Calculations on Sr2HfO4 (P21/c) with HSE06 yield a computed direct band gap of 5.68 eV.
Calculations on CaCr2O4 (Fd-3m) with PBE yield a computed direct band gap of 1.77 eV.
Calculations on Cs2MnF5 (#123) with r2SCAN yield a computed direct band gap of 1.81 eV.
With HSE06, we obtain for FeOCl (#29) a computed direct band gap of 3.41 eV.
Calculations on Sr2LuTaO6 (#225) with HSE06 yield a computed direct band gap of 5.11 eV.
With HSE06, we obtain for TlAg5Se3 (P4/nbm) a computed direct band gap of 0.64 eV.
Calculations on Cs2P2S6 (#71) with r²SCAN+rVV10 yield a computed direct band gap of 2.15 eV.
Calculations on BiGaF6 (#148) with HSE06 yield a computed direct band gap of 6.97 eV.
Calculations on Sr2Ge3O8 (#12) with HSE06 yield a computed direct band gap of 5.03 eV and a volumetric mass density of 5.29 g/cm3.
Calculations on AgSrScTe3 (#63) with r²SCAN+rVV10 yield a computed direct band gap of 0.85 eV.
With HSE06, we obtain for K2Hg3Se4 (#21) a computed direct band gap of 0.97 eV, a volumetric mass density of 6.06 g/cm3 and a formation energy ΔE_cp relative to the most competing phases of 97 meV per atom. As measured, K2Hg3Se4 (orthorhombic, Pbcn) has a density of 6.42 g/cm³ (153 K, X-ray density, X-ray diffraction).
With r²SCAN+U, we obtain for MnTeO3 (#62) a computed direct band gap of 3.29 eV.
Calculations on Sr2YRuO6 (P21/c) with r²SCAN+rVV10 yield a computed direct band gap of 1.28 eV.
Calculations on SrCaF4 (#62) with r2SCAN yield a computed direct band gap of 7.93 eV.
With r²SCAN+rVV10, we obtain for CaMn3Te4 (#43) a computed direct band gap of 1.10 eV.
With HSE06, we obtain for Ag2PtI6 (#162) a computed direct band gap of 1.43 eV.